r2SCAN+U gives LiVO2(SO4) (space group Pna21) a Li capacity of the first oxidation step of 144 mAh/g and a first-step Li uptake capacity of 48 mAh/g.